First-principles data

compound  space group  system  functional  remark  surface energy per unit area [J m⁻²]
ordered InAs0.5Sb0.5  P3m1  (11-20) facet, 8.9 Å thick layer  CHGNet 0.3.0 (machine-learned potential)  -  0.1
tetragonal LaC2  -  (110) facet, 8.4 Å thick layer  PET-OMat-S (machine-learned potential)  -  0.5
cassiterite (SnO2)  -  (001) facet, 8.1 Å thick layer  MACE-MPA-0 (machine-learned potential)  -  1.9
SnCd2Te3  I4/mmm  (100) facet, 4.4 Å thick layer  PET-OMat-S (machine-learned potential)  -  0.1
ZrGeO4  I41/a  (001) surface, 5.3 Å film  rigid-ion Morse (force field)  -  1.4
ordered TaAs0.5P0.5  Imm2  (010) facet, 3.4 Å thick layer  PBE  -  1.7
PdSe2  Pa-3  (111) facet, 3.6 Å thick layer  PBE  -  0.6
ordered NiGe0.5Si0.5  P21  (001) facet, 13.8 Å thick layer  r2SCAN+rVV10  doubtful: it includes the strain energy of another functional's geometry  1.0